Calculated properties

[DFT-r2SCAN] MgRhSi3 (Imm2): Re(ε) at 633 nm = 2.2, ε_2 at 633 nm = 27
[r2SCAN+U] CuF8Na6 (I4/mmm): mean Na Bader volume = 8.0 Å³, mean Cu Bader volume = 8.7 Å³, mean F Bader volume = 16.4 Å³
[r2SCAN+U shifted to the HSE06 gap] CoO8P2Sn (P21/m): refractive index n along [010] at λ = 589 nm = 1.74, RI at 589 nm (vibration direction 29° from a) = 1.74, refractive index (589 nm, 28° from c) = 1.76
[DFT-r2SCAN] AgCaY (I4mm): yttrium 4d occupation number per atom = 2.2, Y 4d-band center vs. E_F (occupied states) = -1.25 eV, silver 4d occupation number per atom = 9.8, Ag 4d-band center vs. E_F (occupied states) = -5.17 eV
[DFT-r2SCAN] CoGaHf2 (P21/m): main component V_zz of the EFG tensor at Co = 5.71 ×10²¹ V/m², η of the EFG at Co = 0.11, absolute value of the nuclear quadrupole coupling constant of cobalt = 58.0 MHz, highest zero-field quadrupole resonance frequency of the Co nuclei = 12.4 MHz, main component V_zz of the EFG tensor at Ga = 7.96 ×10²¹ V/m², η of the EFG at Ga = 0.29
[DFT-r2SCAN] Pd2Sc7Se2 (Imm2): avg. Bader charge (Sc) = 1.31 e, avg. Bader charge (Pd) = -2.90 e, avg. Bader charge (Se) = -1.69 e
[DFT-r2SCAN] CuGa4Ir2Sr (R-3m): gallium 4p occupation number per atom = 2.3, Ga 4p-band center vs. E_F (occupied states) = -3.77 eV
[r2SCAN+rVV10] Cs2NpPaS4 (P2/m): avg. Bader charge (Cs) = 0.75 e, avg. Bader charge (Pa) = 2.08 e, avg. Bader charge (Np) = 1.79 e, avg. Bader charge (S) = -1.34 e
[DFT-r2SCAN] Fe6Sn6Ti (P6/mmm): interband part of Im ε(ω) at a photon energy of 0.5 eV = 66, interband part of Im ε(ω) at a photon energy of 0.75 eV = 53, interband part of Im ε(ω) at a photon energy of 1 eV = 38, interband part of Im ε(ω) at a photon energy of 1.25 eV = 33, interband part of Im ε(ω) at a photon energy of 1.5 eV = 29, interband part of Im ε(ω) at a photon energy of 2 eV = 29
[DFT-r2SCAN] As2CuSr (I4/mmm): main component V_zz of the EFG tensor at Sr = -1.22 ×10²¹ V/m², η of the EFG at Sr = 0.00, absolute value of the nuclear quadrupole coupling constant of strontium = 8.98 MHz, highest zero-field quadrupole resonance frequency of the Sr nuclei = 1.50 MHz, main component V_zz of the EFG tensor at Cu = 1.65 ×10²¹ V/m², η of the EFG at Cu = 0.00
[DFT-r2SCAN] Mg5Ag3 (I4/mmm): mean Mg Bader volume = 8.0 Å³, mean Ag Bader volume = 37.0 Å³
[DFT-r2SCAN] Se7Y4 (P-42m): bulk modulus K = 76 GPa